Computed values

PBEsol+DMFT gives HfCoGe in #189 a largest long-lived d-shell local moment in the paramagnetic state of 0.446 μB, a largest unscreened (instantaneous) d-shell local moment of 1.486 μB and a quasiparticle mass enhancement factor m*/m_b of 1.651.

PBEsol+DMFT predicts that FeSbS in P21/c has a largest long-lived d-shell local moment in the paramagnetic state of 0.017 μB and a largest unscreened (instantaneous) d-shell local moment of 1.632 μB.

PBEsol+DMFT gives a neutral Pt vacancy (12-fold site) in CrPt5As in P4/mmm (28-atom cell) a largest long-lived d-shell local moment in the paramagnetic state of 3.583 μB and a largest unscreened (instantaneous) d-shell local moment of 3.806 μB.

PBEsol+DMFT predicts that chromium selenide bromide in #59 has a largest long-lived d-shell local moment in the paramagnetic state of 3.288 μB and a largest unscreened (instantaneous) d-shell local moment of 3.478 μB.

PBEsol+DMFT predicts that Sr3RuO6 in #148 has a largest long-lived d-shell local moment in the paramagnetic state of 2.051 μB and a largest unscreened (instantaneous) d-shell local moment of 2.444 μB.

PBEsol+DMFT predicts that V6Ga2C in #139 has a largest long-lived d-shell local moment in the paramagnetic state of 0.326 μB, a largest unscreened (instantaneous) d-shell local moment of 1.889 μB and a quasiparticle mass enhancement factor m*/m_b of 1.384.

PBEsol+DMFT gives Cs2MnZnF6 in #225 a largest long-lived d-shell local moment in the paramagnetic state of 4.923 μB and a largest unscreened (instantaneous) d-shell local moment of 4.931 μB.

PBEsol+DMFT gives orthorhombic perovskite sodium iron trifluoride a largest long-lived d-shell local moment in the paramagnetic state of 3.919 μB and a largest unscreened (instantaneous) d-shell local moment of 3.928 μB.

PBEsol+DMFT gives Ni3Ag5Au4In4 in #215 a largest long-lived d-shell local moment in the paramagnetic state of 0.121 μB, a largest unscreened (instantaneous) d-shell local moment of 0.961 μB and a quasiparticle mass enhancement factor m*/m_b of 1.333.

PBEsol+DMFT predicts that IrRhNi2 in #119 has a largest long-lived d-shell local moment in the paramagnetic state of 0.150 μB, a largest unscreened (instantaneous) d-shell local moment of 1.268 μB and a quasiparticle mass enhancement factor m*/m_b of 1.383.

PBEsol+DMFT predicts that L12 VPd3 (remark: not the ground state) has a largest long-lived d-shell local moment in the paramagnetic state of 1.636 μB and a largest unscreened (instantaneous) d-shell local moment of 2.388 μB.

PBEsol+DMFT predicts that Rh2Al3 in #164 has a largest long-lived d-shell local moment in the paramagnetic state of 0.034 μB, a largest unscreened (instantaneous) d-shell local moment of 1.094 μB and a quasiparticle mass enhancement factor m*/m_b of 1.042.

PBEsol+DMFT gives the (100) CsVS2 surface in #15 (d_slab = 10.2 Å) a largest long-lived d-shell local moment in the paramagnetic state of 0.930 μB, a largest unscreened (instantaneous) d-shell local moment of 1.905 μB and a quasiparticle mass enhancement factor m*/m_b of 2.223.

PBEsol+DMFT predicts that F substituting for N (site 3 of 8) in Cr2WMoN4 in P3m1 (4.17% F) has a largest long-lived d-shell local moment in the paramagnetic state of 1.066 μB and a largest unscreened (instantaneous) d-shell local moment of 2.137 μB.

PBEsol+DMFT gives the (10-10) CoPt2 surface in #189 (d_slab = 12.6 Å) a largest long-lived d-shell local moment in the paramagnetic state of 1.709 μB and a largest unscreened (instantaneous) d-shell local moment of 1.953 μB.

PBEsol+DMFT gives FePd4Co2Pt2 in #12 a largest long-lived d-shell local moment in the paramagnetic state of 2.926 μB and a largest unscreened (instantaneous) d-shell local moment of 3.043 μB.